First-principles data

tetragonal CuAl₂AsSe₂ (I4̄m2) by r²SCAN => AMSET input longitudinal modulus 120 GPa, electronic contribution to the dielectric constant as entered in AMSET 7.4, zero-frequency dielectric constant ε(0) given to AMSET 9.4, effective polar phonon frequency in energy units 41 meV, hole deformation potential 1.4 eV, peak p-type ZT at 300 K with an assumed lattice thermal conductivity 0.38
PdPt2S6 (P21/c), temperature: 300, bands: hse06, carriers: holes, doping: 19 by strained cells' stresses (r2SCAN+rVV10) => AMSET input longitudinal modulus 86 GPa
triclinic Cs₃Nb₂Cl₁₅ (P1̄), temperature: 300, bands: hse06, carriers: holes, doping: 19 by strained cells' stresses (r2SCAN+rVV10) => AMSET input longitudinal modulus 21 GPa
tetragonal ordered Cd₀.₈Zn₀.₂Te (I4̄), temperature: 300, bands: hse06, carriers: electrons, doping: 19 by strained cells' stresses (r2SCAN+rVV10) => AMSET input longitudinal modulus 65 GPa
monoclinic Be₂GeO₄ (P2₁/c), temperature: 300, bands: hse06, carriers: electrons, doping: 19 by strained cells' stresses (r2SCAN) => AMSET input longitudinal modulus 222 GPa
rhombohedral Cs₃Au₃Sb₂ (R3̄m), temperature: 600, carriers: holes, doping: 19 by strained cells' stresses (r2SCAN+rVV10) => AMSET input longitudinal modulus 31 GPa
Cs3Ag3Sb2 (R-3m), temperature: 600, carriers: holes, doping: 19 by strained cells' stresses (r2SCAN+rVV10) => AMSET input longitudinal modulus 30 GPa
rhombohedral KSbTe₂ (R3̄m), temperature: 600, carriers: holes, doping: 19 by strained cells' stresses (r2SCAN+rVV10) => AMSET input longitudinal modulus 55 GPa
rhombohedral NbHS₂ (R3m) by strained cells' stresses (r2SCAN+rVV10) => AMSET input longitudinal modulus 108 GPa
sulvanite-type copper tantalum sulfide, temperature: 300, bands: hse06, carriers: electrons, doping: 19 by strained cells' stresses (r2SCAN) => AMSET input longitudinal modulus 78 GPa
tetragonal Mg₂GeO₄ (magnesium orthogermanate) (P4₁22), temperature: 300, bands: hse06, carriers: electrons, doping: 19 by strained cells' stresses (r2SCAN) => AMSET input longitudinal modulus 282 GPa
demicheleite-(Cl) (bismuth thiochloride), temperature: 300, bands: hse06, carriers: electrons, doping: 19 by strained cells' stresses (r2SCAN+D4) => AMSET input longitudinal modulus 37 GPa
rhombohedral boron monosulfide, temperature: 300, carriers: holes, doping: 19 by strained cells' stresses (r2SCAN+rVV10) => AMSET input longitudinal modulus 124 GPa
rhombohedral LuCuCd₂Se₄ (R3m) by strained cells' stresses (r2SCAN+rVV10) => AMSET input longitudinal modulus 86 GPa
rhombohedral CaSnN₂ (R3̄m), temperature: 300, carriers: holes, doping: 19 by strained cells' stresses (r2SCAN+rVV10) => AMSET input longitudinal modulus 304 GPa
hexagonal LiSrP (P6₃/mmc), temperature: 600, bands: hse06, carriers: electrons, doping: 19 by strained cells' stresses (r2SCAN) => AMSET input longitudinal modulus 100 GPa